{"compound": "AlPO4", "space_group": "I-4", "system": "O and P on each other's sites, charge: 0", "method": "r²SCAN", "remark": "ends as another defect, in which an exchanged atom lies far from the site that it was given", "close anti-site pair energy [eV]": 13.05}
{"compound": "CdMg₂Te₃", "space_group": "No. 9", "system": "Li_Cd center, in the growth that favours it most", "method": "r²SCAN+rVV10 with HSE06 band edges", "remark": "further charges may be stable", "defect formation energy at mid-gap [eV]": 0.20}
{"compound": "Ge₂N₂O", "space_group": "No. 36", "system": "F_O center", "method": "HSE", "transition level ε(+1/-1) measured from the VBM [eV]": 3.17, "transition level ε(+1/-1) measured down from the CBM [eV]": 1.26}
{"compound": "zirconium dioxide", "system": "migration of the Ga interstitial, monoclinic, charge state +1", "method": "r²SCAN", "remark": "this method missed its lab check", "migration barrier along [1 0 1] [eV]": 2.65}
{"compound": "CaLaCuAl7", "space_group": "P4mm", "system": "(112) surface, ending in half a plane of Al over Al and CaLaAl4 and, on the other side, ending in half a plane of Al over CuAl", "method": "r²SCAN", "mean surface energy γ [J/m^2]": 1.08, "average tensile surface stress (τ11 + τ22)/2 [N/m]": 1.2}
{"compound": "half-Heusler titanium nickel tin(100)", "system": "half a plane of Ni termination above TiSn, from the bulk band edges", "method": "r²SCAN", "ionisation energy [eV]": 4.42}
{"compound": "Ba3SrZn2W2O12", "space_group": "R3m", "system": "N on O's site, site 9b at 0.17 0.83 0.08", "method": "r²SCAN with HSE06 band edges", "emission FWHM at 300 K for electron capture in charge state 0 [eV]": 0.75}
{"compound": "B2 thorium monotelluride(110)", "system": "ThTe termination above ThTe", "method": "r²SCAN+rVV10", "vertical relaxation of surface tellurium (negative towards the centre of the slab) [Å]": 0.09, "vertical relaxation of surface thorium (negative towards the centre of the slab) [Å]": -0.17}
{"compound": "barium dodecahydro-closo-dodecaborate(10-10)", "space_group": "No. 159", "system": "H (out of BH₂) termination above half a plane of H, BH (out of BH₂) and BH, from the bulk band edges", "method": "HSE", "ionisation energy [eV]": 8.40}
{"compound": "CoGeMg", "space_group": "No. 129", "system": "neutral V_Mg center, Mg-rich", "method": "r²SCAN", "formation energy [eV]": 1.50}
{"compound": "diamond cubic silicon", "system": "Al_Si center", "method": "HSE", "remark": "shallow levels aren't counted", "charge state stable across the entire band gap [e]": -1}
{"compound": "β-Si3N4", "space_group": "P63/m", "system": "Al on Si's site next to interstitial H", "method": "PBE0", "pair binding energy (Al_Si⁻¹ + Hᵢ⁺¹ -> (Al_Si–Hᵢ)⁰, isolated defects minus complex) [eV]": 0.94, "pair binding energy (Al_Si⁻¹ + Hᵢ⁻¹ -> (Al_Si–Hᵢ)⁻², isolated defects minus complex) [eV]": -0.44}
{"compound": "triclinic CaGe₂O₅", "system": "Li_Ca center, in the growth that favours it most", "method": "r²SCAN with HSE06 band edges", "remark": "further charges may be stable", "defect formation energy at mid-gap [eV]": 0.70}
{"compound": "Bi₂Mg₂Sr(10-11)", "space_group": "No. 164", "system": "Mg termination above Bi, from the bulk band edges", "method": "HSE", "ionisation energy [eV]": 3.86}
{"compound": "Pb₃SZr₅", "space_group": "No. 193", "system": "isolated Al solute atom", "method": "r²SCAN", "remark": "it replaces Pb", "heat of solution ΔH_sol at the solubility limit [eV]": -0.13, "volume change of the host lattice [Å³ per solute atom]": -6.2}
{"compound": "fergusonite terbium niobate(11-1)", "system": "O termination above Tb", "method": "r²SCAN", "vertical relaxation of surface oxygen (negative towards the centre of the slab) [Å]": 0.08}